Simulation summary

rubidium manganese selenide (RbMnSe2) in I-4m2
functional: PBE
site magnetic moment (max.): 3.64 μ_B
magnetization: 0.41 T
spin polarization ratio at the Fermi energy (absolute value): 100 %
E(lowest non-FM order) − E(FM): 30 meV per magnetic atom

christelite (Cu2Zn3(SO4)2(OH)6·4H2O)
functional: r2SCAN+rVV10
enthalpy of formation: -1.26 eV per atom

SrAc2HfO6 in P21/c
functional: r2SCAN
density: 8.43 g/cc
energy relative to competing phases: 29 meV/atom
cohesive energy: 6.82 eV per atom

LuIrF6 in R-3
functional: r2SCAN+rVV10
volume: 13.7 A^3/atom